The (110) surface of CaMgY2 in P4/mmm (10.6 Å film) was studied in PBEsol, where its surface energy equals 0.88 J/m².

Within r2SCAN, the Nb4Rh(11-20) surface in R-3m (t_film = 9.1 Å) is found to have a surface energy of 2.30 J/m².

Within sX-LDA, the (11-20) surface of In2Al3P4Sb in R3m (4.1 Å film) (remark: doubtful: it includes the strain energy of another functional's geometry) is found to have a surface energy of 0.66 J/m².

the Co2NiCu(11-20) surface in R3m (t_film = 7.4 Å) was studied in SevenNet-0 (machine-learned potential), where its surface energy equals 2.03 J/m².

The (010) surface of Ga2AlAs3 in Cc (10.4 Å film) was studied in HISS+SOC (remark: doubtful: it includes the strain energy of another functional's geometry), where its surface energy equals 0.70 J/m².

the YWC2(110) surface in Pnma (t_film = 5.8 Å) was studied in r2SCAN, where its surface energy equals 2.38 J/m².

Within r²SCAN+rVV10, the (0001) facet of CuSe2 (copper diselenide) in P63/mmc (t_film = 9.7 Å) is found to have a surface energy of 0.78 J/m².

The (11-20) surface of La3BiS2 in P-3m1 (4.3 Å film) was studied in PET-OMAD-S (machine-learned potential), where its surface energy equals 0.72 J/m².

The (100) surface of Y2Ni2Cu3 in C2/m (8.8 Å film) was studied in LDA (remark: doubtful: it includes the strain energy of another functional's geometry), where its surface energy equals 1.36 J/m².

the Mg3ZnGa4(100) surface in Immm (t_film = 7.5 Å) was studied in r²SCAN+SOC (remark: doubtful: it includes the strain energy of another functional's geometry), where its surface energy equals 0.66 J/m².

Within PET-OMat-S (machine-learned potential), the (11-20) surface of NiCu3 in P-6m2 (7.5 Å film) is found to have a surface energy of 1.87 J/m².

the PtPdSi(010) surface in Amm2 (t_film = 14.9 Å) was studied in PBEsol (remark: doubtful: the cells may differ in a second way, such as a distortion that only some of them made, so their differences needn't come from the stated change), where its surface energy equals 2.05 J/m².

Within HSE06, the IrIn(100) surface in C2/m (t_film = 12.0 Å) (remark: doubtful: it includes the strain energy of another functional's geometry) is found to have a surface energy of 1.62 J/m².

Within PET-OMAD-S (machine-learned potential), the CaRuRhC2(100) surface in I-4m2 (t_film = 11.1 Å) is found to have a surface energy of 1.53 J/m².

Within HSEsol, the Fe13Si2(001) surface in C2/m (t_film = 14.0 Å) (remark: doubtful: it includes the strain energy of another functional's geometry) is found to have a surface energy of 2.36 J/m².

the Hg4ZnSe4Te(010) surface in Imm2 (t_film = 8.7 Å) was studied in PBEsol+D3(BJ) (remark: doubtful: it includes the strain energy of another functional's geometry), where its surface energy equals 0.49 J/m².

The (110) surface of CsAuC2 in P4/mmm (6.7 Å film) was studied in PET-MAD-S 1.6 (machine-learned potential), where its surface energy equals 0.16 J/m².

Within LDA, the K2VBr6(111) surface in Fm-3m (t_film = 17.6 Å) (remark: doubtful: it includes the strain energy of another functional's geometry) is found to have a surface energy of 0.13 J/m².

the RuIrO4(010) surface in Cmmm (t_film = 12.6 Å) was studied in r2SCAN, where its surface energy equals 1.57 J/m².

the SnGe4Se2Te3(11-20) surface in R3m (t_film = 8.3 Å) was studied in MACE-MPA-0 (machine-learned potential), where its surface energy equals 0.15 J/m².

the Pb4SSe2Te(110) surface in P4/mmm (t_film = 15.4 Å) was studied in SevenNet-0 (machine-learned potential), where its surface energy equals 0.12 J/m².

Within PBEsol, the Pt3Ni7(110) surface in Pmm2 (t_film = 6.3 Å) is found to have a surface energy of 2.08 J/m².

the Ca4Zn3In(100) surface in I4/mmm (t_film = 10.4 Å) was studied in LDA (remark: doubtful: it includes the strain energy of another functional's geometry), where its surface energy equals 0.97 J/m².

Within r2SCAN, the MgLaPd2Ge2(10-10) surface in P-3m1 (t_film = 15.0 Å) is found to have a surface energy of 1.43 J/m².

Within HSE06, the Fe5Co2Pt2Ni(110) surface in P4mm (t_film = 7.6 Å) (remark: doubtful: it includes the strain energy of another functional's geometry) is found to have a surface energy of 2.17 J/m².

the IrBiSb(100) surface in P21/c (t_film = 12.2 Å) was studied in rev-vdW-DF2 (remark: doubtful: it includes the strain energy of another functional's geometry), where its surface energy equals 1.01 J/m².

Within HISS, the L21 GdPd2In(110) surface (t_film = 4.8 Å) (remark: doubtful: it includes the strain energy of another functional's geometry) is found to have a surface energy of 0.88 J/m².

the alpha-dimagnesium tricarbide(100) surface (t_film = 15.8 Å) was studied in r²SCAN+D4 (remark: doubtful: it includes the strain energy of another functional's geometry), where its surface energy equals 1.58 J/m².

the Sc2Rh4ZnSn(10-10) surface in R-3m (t_film = 3.8 Å) was studied in r²SCAN+rVV10, where its surface energy equals 2.14 J/m².

the Sn4SbP2(10-11) surface in R-3m (t_film = 10.5 Å) was studied in r²SCAN+SOC (remark: doubtful: it includes the strain energy of another functional's geometry), where its surface energy equals 0.43 J/m².

Within PBEsol, the Ti3Ru2Pt(101) surface in P4/mmm (t_film = 5.9 Å) is found to have a surface energy of 2.68 J/m².

the LaHfRh2(110) surface in P4/mmm (t_film = 6.9 Å) was studied in r²SCAN+SOC, where its surface energy equals 1.20 J/m².